First-principles data

DD-r²SCAN run on cubic diamond (C), Mo(C), total magnetic moment 1 μB for q = +1 and 2 μB for q = 0 finished: mass-weighted displacement ΔQ between the charge states (+1/0) = 0.41 amu^½ Å, largest displacement of an atom between the charge states (+1/0) = 0.03 Å
HSE run on diamond cubic Si [Fd-3m], interstitial Ca, net spin 0 μB at charge +2 and 1 μB at charge +1 finished: mass-weighted displacement ΔQ between the charge states (+2/+1) = 0.44 amu^½ Å, largest displacement of an atom between the charge states (+2/+1) = 0.02 Å
DD-r²SCAN run on m-HfO2, F(i), μ_tot(q = +1) = 2 μB, μ_tot(q = 0) = 1 μB, q = +1 in a metastable atomic configuration (remark: the same atoms are lower as another defect) finished: mass-weighted displacement ΔQ between the charge states (+1/0) = 3.55 amu^½ Å, largest displacement of an atom between the charge states (+1/0) = 0.16 Å
DD-r²SCAN run on beta-Si3N4 [P6_3/m], (B(Si)–H(i)) defect complex, μ_tot(q = 0) = 0 μB, μ_tot(q = -1) = 1 μB, q = -1 in a metastable atomic configuration (remark: it has rearranged away from the named sites; one charge is never the lowest (negative U)) finished: mass-weighted displacement ΔQ between the charge states (0/-1) = 1.76 amu^½ Å, largest displacement of an atom between the charge states (0/-1) = 0.86 Å
HSE run on 4H-SiC [P63mc], vacancy of C, on the quasi-cubic site of C, net spin 0 μB at charge +2 and 1 μB at charge +1 finished: mass-weighted displacement ΔQ between the charge states (+2/+1) = 1.64 amu^½ Å, largest displacement of an atom between the charge states (+2/+1) = 0.17 Å
HSE run on wurtzite ZnO, V(Zn), total magnetic moment 3 μB for q = +1 and 2 μB for q = 0 finished: mass-weighted displacement ΔQ between the charge states (+1/0) = 2.65 amu^½ Å, largest displacement of an atom between the charge states (+1/0) = 0.16 Å
DD-r²SCAN run on corundum (Al2O3), P(Al), total magnetic moment 0 μB for q = -2 and 1 μB for q = -3 (remark: one charge is never the lowest (negative U)) finished: mass-weighted displacement ΔQ between the charge states (-2/-3) = 2.98 amu^½ Å, largest displacement of an atom between the charge states (-2/-3) = 0.37 Å
HSE run on wurtzite GaN [P6_3mc], Nb(Ga), total magnetic moment 0 μB for q = +2 and 1 μB for q = +1 finished: mass-weighted displacement ΔQ between the charge states (+2/+1) = 1.39 amu^½ Å, largest displacement of an atom between the charge states (+2/+1) = 0.10 Å
DD-r²SCAN run on α-quartz SiO2, (Ga(Si)–H(i)) defect complex, μ_tot(q = -1) = 1 μB, μ_tot(q = -2) = 0 μB, q = -1 in a metastable atomic configuration (remark: one charge is never the lowest (negative U); the pair isn't bound at some charges) finished: mass-weighted displacement ΔQ between the charge states (-1/-2) = 4.44 amu^½ Å, largest displacement of an atom between the charge states (-1/-2) = 0.68 Å
HSE run on monoclinic ZnGaInO4 [P2/m], (V(Ga)–V(O)) defect complex, cation-ordered structure, O site coordinated by 2 Ga + 2 Zn, average distance 2.03 Å, total magnetic moment 1 μB for q = +2 and 2 μB for q = +1, metastable configuration for q = +1 (remark: one charge is never the lowest (negative U); one charge would lose its carrier to a band) finished: mass-weighted displacement ΔQ between the charge states (+2/+1) = 4.22 amu^½ Å, largest displacement of an atom between the charge states (+2/+1) = 0.31 Å
HSE run on an O vacancy near the interface of Hf0.5Zr0.5O2/SiO2 on Si(001), 3.7 Å into the amorphous Hf0.5Zr0.5O2 from interface 3, the second interface of SiO2 with Hf0.5Zr0.5O2, at a site bonded to 2 Hf + 1 Zr (remark: one site in one model; a metastable level; not converged with the cell's size; a lower structure may be missing; this method missed its lab check; includes rebonding) finished: mass-weighted displacement ΔQ between the charge states (+2/+1) = 19.4 amu^½ Å
HSE run on missing O atom near the interface of amorphous Al2O3 with amorphous SiO2, a-Al2O3 side, 2.1 Å from interface 2, site with 3 Al nearest neighbors (remark: one site in one model; includes a wider rearrangement of the stack; not converged with the cell's size; a lower structure may be missing; this method missed its lab check; includes rebonding) finished: mass-weighted displacement ΔQ between the charge states (+2/0) = 23.0 amu^½ Å
HISS run on monoclinic ZrO2 [P2_1/c], Re(Zr), total magnetic moment 3 μB for q = 0 and 2 μB for q = -1 finished: mass-weighted displacement ΔQ between the charge states (0/-1) = 1.29 amu^½ Å, largest displacement of an atom between the charge states (0/-1) = 0.14 Å
HSE run on zinc-blende SiGe, V(Ge), ordered alloy, total magnetic moment 0 μB for q = 0 and 1 μB for q = -1 (remark: the same atoms are lower as another defect; the spin is unsure) finished: mass-weighted displacement ΔQ between the charge states (0/-1) = 3.60 amu^½ Å, largest displacement of an atom between the charge states (0/-1) = 0.23 Å
DD-r²SCAN run on cubic GaAs, Pt(Ga), total magnetic moment 2 μB for q = +1 and 3 μB for q = 0 (remark: the spin is unsure) finished: mass-weighted displacement ΔQ between the charge states (+1/0) = 1.76 amu^½ Å, largest displacement of an atom between the charge states (+1/0) = 0.06 Å
HISS run on CuAu-I ordered GaInAs2, V(In), total magnetic moment 2 μB for q = -1 and 1 μB for q = -2 finished: mass-weighted displacement ΔQ between the charge states (-1/-2) = 4.25 amu^½ Å, largest displacement of an atom between the charge states (-1/-2) = 0.31 Å
HSE run on missing O atom near the interface of amorphous HfO2 with amorphous InGa3Zn2O8, mixed Ga/Hf/Zn coordination (1/1/1), 0.7 Å inside a-InGa3Zn2O8 from interface 1 (remark: one site in one model; one charge is only metastable; the glass itself may hold the carrier; a nearby site is lower; a lower state of another sort isn't counted; not converged with the cell's size; a lower structure may be missing; this method missed its lab check; includes rebonding) finished: mass-weighted displacement ΔQ between the charge states (+2/0) = 23.8 amu^½ Å
HSE run on vacant N site near the interface of SiO2 on both polar faces of GaN, 1.3-Å depth in GaN relative to interface 1, (0001) (Ga-polar) GaN face adjoining SiO2, bonded to 4 Ga atoms (remark: one site in one model; one charge is only metastable; the defect moves or rebonds away from this site; includes a wider rearrangement of the stack; this method missed its lab check; includes rebonding) finished: mass-weighted displacement ΔQ between the charge states (-1/-3) = 24.7 amu^½ Å